* a-In–Ga–Zn–O with cation ratio In:Ga:Zn = 1:3:6, 7 In atoms, defect-free, melt-quenched sample 6: DFT-r2SCAN (remark: not checked against measurements; a learned potential made the glass) SD over atoms of the In 1s chemical shift (initial state) 0.26 eV, lowest initial-state In 1s BE shift relative to the site average -0.30 eV, maximum initial-state In 1s binding-energy shift relative to the mean over these atoms 0.45 eV